First-principles data

harmonic transition-state theory on r²SCAN+rVV10//rev-vdW-DF2 run on decomposition of *(CH3)2NNH2 to *N(CH3)2 and *NH2 on CH2CHCHCH2-modified Ru(0001) (CH2CHCHCH2 coverage 2.0 nm⁻²), in-plane cell area 1.02 nm² (remark: the same calculation in rev-vdW-DF2 missed its lab check on clean surfaces' barriers; any barrier to entering the layer is left out; may be too fast, as any rise to the separated fragments isn't counted) finished: log10 of the reaction probability per collision from the gas (300 °C, if the layer doesn't block it) = 0.0
harmonic transition-state theory on optB88-vdW//rev-vdW-DF2 run on the reaction Si3H8* → SiH3SiH2SiH2* + H* on Si-terminated NiSi2(111) precovered with 5.2 CH2CHCH2 per nm², 1.15 nm² cell (remark: the same calculation in rev-vdW-DF2 missed its lab check on clean surfaces' barriers; the layer has a lower arrangement that the search missed; the surface itself rearranges; the search may have missed a lower arrangement of the layer; the barrier may be too low, as DFT didn't follow the whole path) finished: log10 of the reaction probability per collision from the gas (300 °C, if the layer doesn't block it) = -16.8
harmonic transition-state theory on RPBE//rev-vdW-DF2 run on the reaction Mo((CH3)3CN)2(N(CH3)2)2* → Mo((CH3)3CN)2(N(CH3)2)* + N(CH3)2* on Si-terminated tetragonal MoSi2(112) precovered with 3.6 I per nm², 1.65 nm² cell (remark: any barrier to entering the layer is left out; no saddle was found on the path; may be too fast, as any rise to the separated fragments isn't counted) finished: log10 of the reaction probability per collision from the gas (300 °C, if the layer doesn't block it) = -32.8
harmonic transition-state theory on optB88-vdW//rev-vdW-DF2 run on reaction RhCp(CO)2* → Rh(cyclo[CCHCHCHCH])(CO)2* + H* on Rh(211) precovered with 7.9 O per nm², in-plane cell area 1.78 nm² (remark: the same calculation in rev-vdW-DF2 missed its lab check on clean surfaces' barriers; the layer rearranges into a higher form than its reference, and a lower one may exist; may be too fast, as any rise to the separated fragments isn't counted) finished: log10 of the reaction probability per collision from the gas (300 °C, if the layer doesn't block it) = 0.0